Computed values

## La2MnVO6 (P21/c)
r2SCAN+U results
formation energy: -3.14 eV per atom

## Sc2Te0.312S2.688 (Fddd), random alloy
r2SCAN+rVV10 results
formation energy: -2.11 eV per atom

## BaZrxSn1−xO3 (x = 0.476) (Pm-3m, No. 221), random alloy
r2SCAN results
formation energy: -3.02 eV per atom

## Zr0.75Mg0.25 (P63/mmc), random alloy
r2SCAN results
formation energy: 0.05 eV per atom

## tetragonal TiNbC2 (P4/mmm, No. 123)
r2SCAN results
formation energy: -0.84 eV per atom

## Ba0.75Sr0.25MoO4 (I41/a), random alloy
r2SCAN results
formation energy: -2.76 eV per atom

## Ga1.75Sc0.25O3 (C2/m), random alloy
r2SCAN results
formation energy: -2.28 eV per atom

## NiCoGeO4 (Fd-3m, No. 227), random alloy
r2SCAN+U results
formation energy: -1.58 eV per atom